DFT results

formula & space group & system & functional & RPBE formation energy with respect to the mixture of competing phases [meV/atom] \\
\hline
SmBi3 & Pm-3m & compare: mixture & RPBE against the same mixture & 81 \\
cubic YB12 & #225 & compare: mixture & RPBE against the same mixture & -19 \\